{"compound": "an O vacancy near the interface of amorphous Al2O3 on amorphous InGaZn4O7", "system": "3.0 Å into the amorphous Al2O3 from interface 1, at a site bonded to 3 Al, Fermi level at the VBM of amorphous InGaZn4O7, against O2 molecules", "method": "r2SCAN", "remark": "one site in one model; not checked against measurements", "E_f (q = 0) [eV]": 6.98}
{"compound": "a-Ta₂O₅ with an OH site density of 4.7 sites/nm²", "system": "reaction O-H* + MoO2Cl2 → O-MoOCl2(OH)* at a full inhibitor layer of acetic acid (bound by AcOH + OH* → C2H3O2* + H2O; 3.9 per nm²), less one molecule per cell,, slab cell with a surface area of 1.27 nm²", "method": "r2SCAN+rVV10", "remark": "not checked against measurements; one patch of a glass that a learned potential made; other bonds change too; the slab has a lower form", "ΔE, separated reactants → adsorbed products [eV]": -1.20}
{"compound": "Rh self-diffusion along the coincidence interface of Rh(111) with N-terminated TiN(111)", "system": "periodic interface cell with 16:13 surface cells, 13.9° between the lattices, TiN strain -0.4% × -0.4%", "method": "PBEsol", "remark": "the same calculation in r2SCAN missed its lab check; an idealized interface", "diffusion barrier of the Rh vacancy along [1̄01] [eV]": 1.76, "diffusion barrier of the Rh vacancy along [12̄1] [eV]": 1.76, "Em(Rh_i) along [1̄01], self-interstitial [eV]": 1.71, "Em(Rh_i) along [12̄1], self-interstitial [eV]": 1.71}
{"compound": "Ir(111) surface with a 1/4 ML (2×2) oxygen overlayer in fcc hollow sites", "system": "C atom (bonded to 3 H and Pt; 5.4 Å above the adsorbate-free surface's top heavy atom) of intact adsorbed Pt(MeCp)Me3, adsorption density 0.98 nm⁻²", "method": "r2SCAN+rVV10", "d_C-H [Å]": 1.09, "d_C-Pt [Å]": 2.05}
{"compound": "TaP", "space_group": "I41md", "system": "free-standing 0.98 nm diameter [100] nanowire, 16 atoms per repeat, as Ta8P8", "method": "RPBE on rescaled r2SCAN geometries", "remark": "this method missed its lab check on elements' work functions", "electron work function [eV]": 4.27}
{"compound": "free-standing 1T-HfS₂ monolayer with Te at the S site", "method": "dielectric-dependent range-separated hybrid r2SCAN", "remark": "such values missed their lab check", "(2+/0) transition level above the valence band [eV]": 0.53, "(2+/0) transition level below the conduction band [eV]": 2.52, "(+2/0) transition level referenced to vacuum [eV]": -6.96}
{"compound": "lone indium atom on a free-standing one-layer 1T-HfS₂ membrane with one missing S atom in the top face", "system": "adsorption minimum, atom coming from beneath the sheet", "method": "r2SCAN+rVV10", "Bader partial charge of indium [e]": 0.73, "Hirshfeld moment on In [μ_B]": 0.00, "total spin magnetic moment [μ_B]": 1, "nearest-neighbor In–S distance [Å]": 2.88}
{"compound": "non-crystalline In–Ga–Zn oxide with [In]:[Ga]:[Zn] = 2:2:1", "system": "O atom (bonded to 1 In and 2 Ga; 3.73 Å from the defect) at interstitial H (charge -1; as a hydroxyl; nearest metals Zn at 2.4 Å, Ga at 2.5 Å, In at 2.5 Å, In at 3.0 Å and Ga at 3.2 Å)", "method": "r2SCAN", "remark": "not checked against measurements; a learned potential made the glass; it may ionize in a larger cell; metals trap two of the electrons, and in HSE06 such forms are almost never as stable as charge +1; without the cell's charged background, about 0.2 eV higher per unit of positive charge; with the core hole its sign may differ", "initial-state O 1s core-level shift (CLS) from the mean O binding energy in the defect-free film [eV]": 0.07, "initial-state O 1s core-level shift (CLS) from the same atom's binding energy in the pristine structure [eV]": -0.09}
{"compound": "cubic AlSb", "system": "As_Sb, neutral point defects, number density 1·10²⁰ cm⁻³", "method": "r2SCAN + T-matrix and Boltzmann transport", "remark": "this method missed its lab check", "mean rate of pure mass-difference scattering of phonons by defects at 0.5 THz [ns⁻¹]": 0.0098, "mean rate of pure mass-difference scattering of phonons by defects at 1 THz [ns⁻¹]": 0.18, "mean rate of pure mass-difference scattering of phonons by defects at 1.5 THz [ns⁻¹]": 1.4, "mean rate of pure mass-difference scattering of phonons by defects at 2 THz [ns⁻¹]": 7.4, "mean rate of pure mass-difference scattering of phonons by defects at 3 THz [ns⁻¹]": 32}
{"compound": "YIrSi", "space_group": "Pnma", "system": "r2SCAN structure, axes b < a < c", "method": "PBEsol + Boltzmann transport with a constant relaxation time", "remark": "the same calculation in r2SCAN missed its lab check on Hall coefficients for a constant mean free path; the mean Hall coefficient's sign depends on the scattering that is assumed", "ordinary RH at 295 K (H ∥ a, low-field limit, negative if electron-like) [×10⁻¹⁰ m³/C]": 1.80, "ordinary RH (B ∥ b, B → 0, 295 K) [×10⁻¹⁰ m³/C]": 0.842, "ordinary weak-field Hall coefficient at 295 K with the field along the c axis (negative for electron-like carriers) [×10⁻¹⁰ m³/C]": -2.57, "orientationally averaged weak-field ordinary Hall coefficient at 295 K [×10⁻¹⁰ m³/C]": 0.025}
{"compound": "orthorhombic YNiAl₄", "space_group": "#63", "system": "relaxed using the r2SCAN functional, a the shortest axis and b the longest", "method": "PBEsol + Boltzmann transport with a constant mean free path", "remark": "the same calculation in r2SCAN missed its lab check; so anisotropic that a polycrystal's value can lie far from the mean", "apparent carrier concentration from the magnitude of the mean Hall coefficient at 295 K [×10²² cm⁻³]": 2.40, "Hall mobility per nanometre of carrier mean free path (T = 295 K) [cm²/(V s)]": 1.55}
{"compound": "RuAl(110) (clean surface)", "system": "surface Ru atom (bonded to 6 Al and 4 Ru, and to N and Si of the adsorbate; 0.2 Å above the adsorbate-free surface's top heavy atom; one of 2 alike) beside intact adsorbed SiH2(NMe2)2, adsorption density 1.00 nm⁻²", "method": "RPBE ΔSCF on r2SCAN+rVV10 geometries", "remark": "its lab check passed, but had no case like this; at best metastable, as a reacted form is lower", "ruthenium 3d5/2 core-electron binding energy shift (ΔCEBE) from the same level in the substrate [eV]": 0.32}
{"compound": "aqueous conversion of [TaO(C2H4NO2)(OH)2(H2O)] (distorted octahedral, singlet, ligand bound by 1 amine N and 1 carboxyl O) to [Ta(C2H5NO2)(OH)5] (octahedral, singlet, ligand bound by 1 carboxyl O, protonated at amine N)", "system": "balanced by liquid water; ligand, in any protonation state: glycinate", "method": "ωB97M-V/SMD//B3LYP-D4 with no outer waters", "remark": "not checked against measurements", "standard Gibbs energy difference (products − reactants) at 25 °C [kJ mol⁻¹]": 11.9}
{"compound": "gas-phase reaction GeH2(NMe2)2 → GeH(NMe2)2 + H", "method": "r2SCAN-D4//PBE0-D3(BJ)", "bond dissociation enthalpy at 298 K [kJ mol⁻¹]": 315.0}
{"compound": "HCHO/C54-TiSi₂(131) (Si/Ti-terminated, axis convention a < b < c)", "method": "r2SCAN+rVV10//rev-vdW-DF2", "remark": "the same calculation in rev-vdW-DF2 missed its lab check", "adsorption energy (negative values indicate binding) [eV]": -2.47, "formation energy referenced to gas-phase CH₄, H₂O and H₂ [eV]": 0.15}
{"compound": "isolated neutral Mo–Rh diatomic system", "system": "lowest-energy state found, zero impact parameter, as a function of c.m. collision energy", "method": "scalar-relativistic MP2", "remark": "not checked against measurements; less sure, as one determinant describes the pair poorly", "internuclear separation at closest approach for E = 300 eV [Å]": 0.907}